{"compound": "LaAgAsF", "system": "(100) film, about 8 Å thick (on the ordered crystal's own axes)", "method": "r2SCAN", "remark": "doubtful: the gap is so narrow that the bands may be crossed or inverted", "calculated minimum direct energy gap [eV]": 0.069}
{"compound": "La₂Pd₂Bi", "space_group": "P4/mbm, #127", "system": "Bi_La×, 30-atom simulation cell", "method": "TASK", "density of states N(E) averaged over approximately EF ± 0.4 eV [states/eV per atom]": 0.473}
{"compound": "HfMnIr₂", "space_group": "Fm-3m, #225", "system": "(110) facet, 6.7 Å thick film", "method": "HSE06", "electron work function [eV]": 4.6}
{"compound": "YAlO₃", "space_group": "Pmc2₁, #26", "method": "PBEsol", "remark": "doubtful", "hole effective mass (harmonic mean over directions) [m_0]": 0.946}
{"compound": "W₂RuPt", "space_group": "I4/mmm, #139", "system": "(100) facet, 5.8 Å thick film", "method": "r2SCAN+SOC", "surface energy per unit area [J/m²]": 3.5}
{"compound": "In4P2AsSb", "space_group": "I-4", "system": "C substituting for As, 1 in 5", "method": "MS1", "remark": "doubtful: it includes the strain energy of another functional's geometry", "substitutional energy [eV]": 3.6}
{"compound": "Ag₂Cu", "space_group": "P4/mmm, #123", "system": "Ag_Cu×, 24-site supercell, μ_Ag at the Ag-rich limit", "method": "optB88-vdW", "remark": "doubtful: it includes the strain energy of another functional's geometry", "E_form [eV]": 0.3}
{"compound": "CsSnF₂Br", "space_group": "Cm, #8", "system": "(010) facet, 7.1 Å thick film", "method": "HSE06", "EA [eV]": 2.1}
{"compound": "Ge₃Si₇C₂", "space_group": "Cm, #8", "system": "V_Ge× (next to 4 Si), 36-atom simulation cell", "method": "r2SCAN", "density of states N(E) averaged over approximately EF ± 0.4 eV [states/eV per atom]": 0.097}
{"compound": "Pd4CoCu3O8", "space_group": "R-3m", "method": "CHGNet 0.3.0 (machine-learned potential)", "second-order elastic constant C44 [GPa]": 15.54, "highest Γ-point phonon frequency of the simulation cell [1/cm]": 538.6, "energy relative to the composition-weighted average of PdCoO₂ and PdCuO₂ in their R-3m forms [meV per atom]": -8.217, "polycrystalline Poisson's ratio ν (Hill average)": 0.417, "longitudinal sound velocity vl (polycrystalline) [km/s]": 4.943, "polycrystalline transverse sound velocity [km/s]": 1.865}
{"compound": "Sr₅Au₂Ga", "space_group": "Fmmm, #69", "system": "V_Sr× (4-fold site), 32-atom host supercell, chemical potentials taken from the elemental phases", "method": "PBEsol", "remark": "doubtful: it relaxed to a cell whose proportions differ from the given one's by over 8%", "E_form [eV]": 0.8}
{"compound": "RuNiCu2", "space_group": "R3m", "system": "(11-20) surface, 3.9 Å film", "method": "HSE03", "spin polarization near the Fermi level [%]": -14.24, "largest single-site spin moment (m_max) [μB]": 1.539}
{"compound": "In₆GaAs₂Sb₅", "space_group": "Cm, #8", "system": "V_Sb× (site 5 of 5), 42-atom host supercell, chemical potentials taken from the elemental phases", "method": "PBEsol", "remark": "doubtful", "E_form [eV]": 1.8}
{"compound": "Cu4Zn2TiGeS8", "space_group": "Pm", "method": "rVV10", "remark": "doubtful", "hole effective mass (harmonic mean over directions) [m_0]": 1.018}
{"compound": "Zr₄Ru", "space_group": "P-1, #2", "method": "BEEF-vdW", "density of states N(E) averaged over approximately EF ± 0.4 eV [states/eV per atom]": 1.111}
{"compound": "CoNi₂", "space_group": "P-3m1, #164", "method": "rVV10", "remark": "doubtful: it includes the strain energy of another functional's geometry", "E_f [eV/atom]": 0.0}
{"compound": "Hf₃Pt₂PdZnIn₂", "space_group": "Cm, #8", "system": "Znᵢ×, 27-atom host supercell, chemical potentials taken from the elemental phases", "method": "vdW-DF2", "remark": "doubtful: it includes the strain energy of another functional's geometry", "E_form [eV]": 3.9}
{"compound": "VRhAs", "system": "(100) surface slab, approximately 12 Å thick, with P on the outermost As sites", "method": "PBEsol", "⟨dNN⟩ [Å]": 2.357, "out-of-plane distance between the outermost atoms [Å]": 10.13, "nearest-neighbour separation between a substitutional atom and the host film [Å]": 2.252}
{"compound": "LaY₅N₆", "space_group": "C2/m, #12", "system": "Hf_Y (site 2 of 3), 1 out of 20", "method": "r2SCAN", "lattice constant a [Å]": 6.069, "length of lattice vector b [Å]": 10.51, "c-axis lattice parameter [Å]": 6.052, "average nearest-neighbor distance at the 6-coordinate dopant site [Å]": 2.309, "change in cell volume per atom [%]": -1.129}
{"compound": "Ti₂Ni₂Zn₃", "space_group": "R-3m, #166", "system": "(10-11) facet, 10.7 Å thick film", "method": "LDA", "density of states N(E) averaged over approximately EF ± 0.2 eV [states/eV per atom]": 0.653}
{"compound": "chalcopyrite ZnSiP₂", "space_group": "I-42d, #122", "system": "Rh_Si, 1 out of 8", "method": "r2SCAN", "lattice constant a [Å]": 5.380, "c-axis lattice parameter [Å]": 10.43, "average nearest-neighbor distance at the 4-coordinate dopant site [Å]": 2.264, "change in cell volume per atom [%]": 0.028}
{"compound": "Nb₂WSe₄S₂", "space_group": "Cm, #8", "method": "HSE06+D3(BJ)", "density of states N(E) averaged over approximately EF ± 0.4 eV [states/eV per atom]": 0.214}
{"compound": "FrK₂As", "space_group": "Fm-3m, #225", "system": "(110) facet, 11.7 Å thick film", "method": "PBEsol", "surface energy per unit area [J/m²]": 0.2}
{"compound": "Ba₂AgB₂O₆", "space_group": "C2/m, #12", "system": "V_O× (site 1 of 2), 66-atom simulation cell", "method": "PBEsol", "density of states N(E) averaged over approximately EF ± 0.4 eV [states/eV per atom]": 0.116}
{"compound": "Ca2Mg3Zn", "space_group": "R-3m", "system": "neutral Mg vacancy, 24-atom cell", "method": "r2SCAN", "average outward displacement of the defect's nearest neighbors [Å]": -0.011, "max. displacement of host atoms [Å]": 0.107}
{"compound": "Ge2Si3", "space_group": "C2/c", "system": "(001) surface, 6.2 Å film, hydrogen-capped", "method": "HSE06", "EA [eV]": 2.8}
{"compound": "LiCa₄B₃N₆", "space_group": "Im-3m, #229", "system": "V_B×, 28-atom host supercell, chemical potentials taken from the elemental phases", "method": "HSE06", "remark": "doubtful: it includes the strain energy of another functional's geometry", "E_form [eV]": 5.1}
{"compound": "Mo₄Co₃", "space_group": "P6/mmm, #191", "method": "LDA", "bulk modulus B [GPa]": 310}
{"compound": "TaWMo₂", "space_group": "P4/mmm, #123", "system": "(110) facet, 6.7 Å thick film", "method": "LDA", "remark": "doubtful: it includes the strain energy of another functional's geometry", "surface energy per unit area [J/m²]": 3.6}
{"compound": "delta′-Ti₂N", "space_group": "I4₁/amd, #141", "system": "Mo_Ti, 1 out of 20", "method": "HSE06", "substitutional energy [eV]": 1.6}
{"compound": "Ca₂ZrO₄", "space_group": "Pbam, #55", "system": "(100) facet, 5.7 Å thick film", "method": "HSE06", "⟨dNN⟩ [Å]": 2.108, "film thickness measured between the outermost atomic centers [Å]": 4.775, "smallest interatomic separation [Å]": 1.966}
{"compound": "In₆P₃AsSb₂", "space_group": "Pm, #6", "method": "sX-LDA", "calculated highest occupied to lowest unoccupied eigenvalue gap [eV]": 0.042}